First-principles data

Al$_3$Au$_2$Sr (space group No. 191) was studied in PBEsol, where its average DOS within approximately ±0.2 eV of the Fermi level equals 0.331 states/eV per atom, its Voigt–Reuss–Hill shear modulus equals 46.67 GPa, its modulus of elasticity (Hill average) equals 119.2 GPa, its stiffness matrix element C11 equals 133.4 GPa, its stiffness matrix element C12 equals 48.82 GPa and its stiffness matrix element C13 equals 66.04 GPa.

Within BEEF-vdW, AlInCu$_2$Au$_2$Ti$_2$ (space group No. 115) is found to have an average DOS within approximately ±0.2 eV of the Fermi level of 0.564 states/eV per atom.

GaHg$_3$Sr (space group No. 107) (uniaxial [100] strain of +1.5%) was studied in PBEsol, where its average DOS within approximately ±0.2 eV of the Fermi level equals 0.427 states/eV per atom, its energy relative to the unstrained structure equals 0.754 meV per atom and its uniaxial stress σ (positive in tension) equals 0.677 GPa.

BiPb$_2$Sr (space group No. 123) (+0.8% isotropic strain within the (110) plane) was studied in OFR2 (remark: doubtful), where its average DOS within approximately ±0.2 eV of the Fermi level equals 0.575 states/eV per atom.

Within HSE06, SnCoSi (space group No. 11) is found to have an average DOS within approximately ±0.2 eV of the Fermi level of 0.244 states/eV per atom.

PdSrP (space group No. 187) was studied in LDA+SOC, where its average DOS within approximately ±0.2 eV of the Fermi level equals 0.489 states/eV per atom and its avg. Fermi velocity v$_F$ equals 5.585 10⁵ m/s.

Al$_5$P$_2$As$_2$Bi (space group No. 160) (ε$_{biax}$ = -1.5% in the (0001) plane, all other strains zero) was studied in optB88-vdW, where its average DOS within approximately ±0.2 eV of the Fermi level equals 0.089 states/eV per atom, its energy relative to the unstrained structure equals 5.473 meV per atom and its mean biaxial stress (tension positive) equals -2.453 GPa.

La$_2$CaSe$_3$ (space group No. 164) was studied in MS0, where its average DOS within approximately ±0.2 eV of the Fermi level equals 0.362 states/eV per atom.

Within OFR2, Zn$_2$Cu$_3$Mo (space group No. 123) is found to have an average DOS within approximately ±0.2 eV of the Fermi level of 0.447 states/eV per atom.

Within TPSS, Ag$_7$Pd (space group No. 225) (cell parameters taken from PdZn$_7$) is found to have an average DOS within approximately ±0.2 eV of the Fermi level of 0.230 states/eV per atom.

Within LDA, Ti$_2$SnTe$_6$ (space group No. 162) is found to have an average DOS within approximately ±0.2 eV of the Fermi level of 0.595 states/eV per atom.

Within HSE06, CaPdZn (space group Imma) is found to have an average DOS within approximately ±0.2 eV of the Fermi level of 0.428 states/eV per atom.

Mo$_3$Co (space group No. 71) (uniaxial [001] strain of +0.5%) was studied in r2SCAN+rVV10, where its average DOS within approximately ±0.2 eV of the Fermi level equals 0.742 states/eV per atom, its avg. Fermi velocity v$_F$ equals 4.584 10⁵ m/s, its spin polarization near E$_F$ equals 6.80 %, its maximum local spin moment equals 1.850 μB, its energy relative to the unstrained structure equals 0.240 meV per atom and its uniaxial stress σ (positive in tension) equals 1.226 GPa.

InTi$_8$ (space group No. 139) was studied in HSE06, where its average DOS within approximately ±0.2 eV of the Fermi level equals 0.557 states/eV per atom.

Within PBEsol, In$_3$CuSr (space group No. 107) (cell parameters taken from LaCuIn$_3$) is found to have an average DOS within approximately ±0.2 eV of the Fermi level of 0.355 states/eV per atom, a Drude plasma energy ħω_p averaged over directions of 5.998 eV, a ħω_p,ab of 6.014 eV, a Drude ħω_p (c-axis component) of 5.965 eV, a (ρλ)_avg over directions of 13.21 10⁻¹⁶ Ω m² and an in-plane ρ$_0$ × λ (⊥ c) of 12.90 10⁻¹⁶ Ω m².

TiZr$_3$P$_2$Te$_4$ (space group No. 6) (cell parameters taken from Zr$_3$TiP$_2$Se$_4$) was studied in rVV10, where its average DOS within approximately ±0.2 eV of the Fermi level equals 0.454 states/eV per atom.

In$_3$Zn$_2$ (space group No. 164) was studied in r2SCAN, where its average DOS within approximately ±0.2 eV of the Fermi level equals 0.386 states/eV per atom, its Drude plasma energy ħω_p averaged over directions equals 8.570 eV, its ħω_p,ab equals 8.030 eV, its Drude ħω_p (c-axis component) equals 9.558 eV, its (ρλ)_avg over directions equals 9.337 10⁻¹⁶ Ω m² and its in-plane ρ$_0$ × λ (⊥ c) equals 10.27 10⁻¹⁶ Ω m².

Within LDA, ZnCuNb (space group No. 63) is found to have an average DOS within approximately ±0.2 eV of the Fermi level of 0.675 states/eV per atom.

Al$_4$Mo$_3$Nb (space group No. 6) was studied in HSE12+SOC, where its average DOS within approximately ±0.2 eV of the Fermi level equals 0.291 states/eV per atom.

Within r2SCAN+SOC, RuAl (ruthenium aluminide) (space group No. 198) is found to have an average DOS within approximately ±0.2 eV of the Fermi level of 0.724 states/eV per atom.

Within HSE06, GaCuNi$_2$ (space group No. 123) (+6.75% [110]/[001] shear strain) is found to have an average DOS within approximately ±0.2 eV of the Fermi level of 0.225 states/eV per atom, an energy relative to the unstrained structure of 18.41 meV per atom and a τ$_{shear}$ of 7.594 GPa.

Within PBEsol, Ga2Al2BSb5 (space group R3m) is found to have an average DOS within approximately ±0.2 eV of the Fermi level of 0.035 states/eV per atom.

Within HSE06, GaIrRuCa$_2$Si (space group No. 25) (+4.5% [010]/[100] shear strain) is found to have an average DOS within approximately ±0.2 eV of the Fermi level of 0.178 states/eV per atom, an energy relative to the unstrained structure of 10.54 meV per atom and a τ$_{shear}$ of 3.602 GPa.

Within r2SCAN, Pt$_4$Ir (space group No. 87) (uniaxial [110] strain of +1%) is found to have an average DOS within approximately ±0.2 eV of the Fermi level of 1.463 states/eV per atom, an energy relative to the unstrained structure of 1.043 meV per atom and a uniaxial stress σ (positive in tension) of 2.102 GPa.

Zn$_4$YMg (space group No. 191) was studied in AM05, where its average DOS within approximately ±0.2 eV of the Fermi level equals 0.428 states/eV per atom.

Within vdW-DF-C09, HfVCN (space group No. 129) is found to have an average DOS within approximately ±0.2 eV of the Fermi level of 0.429 states/eV per atom.

LuCoIrGe2 (space group I-4m2) (+1.5% biaxial strain in the (001) plane) was studied in r2SCAN, where its average DOS within approximately ±0.2 eV of the Fermi level equals 0.422 states/eV per atom, its energy relative to the unstrained structure equals 6.190 meV per atom and its mean biaxial stress (tension positive) equals 3.856 GPa.

Within optB88-vdW, CuCaGeSi$_2$ (space group No. 107) is found to have an average DOS within approximately ±0.2 eV of the Fermi level of 0.220 states/eV per atom.

Within r2SCAN+SOC, PtRhRuMo (space group No. 47) is found to have an average DOS within approximately ±0.2 eV of the Fermi level of 0.900 states/eV per atom and an avg. Fermi velocity v$_F$ of 4.011 10⁵ m/s.

CoNiAl2 (space group P4/mmm) was studied in PBEsol, where its average DOS within approximately ±0.2 eV of the Fermi level equals 0.611 states/eV per atom, its avg. Fermi velocity v$_F$ equals 4.029 10⁵ m/s, its spin polarization near E$_F$ equals -1.81 % and its maximum local spin moment equals 0.369 μB.

FePtCaSi$_2$ (space group No. 119) was studied in LDA, where its average DOS within approximately ±0.2 eV of the Fermi level equals 0.426 states/eV per atom.

Within r2SCAN+SOC, Hg$_4$PbTe$_3$Se$_2$ (space group No. 12) is found to have an average DOS within approximately ±0.2 eV of the Fermi level of 0.354 states/eV per atom.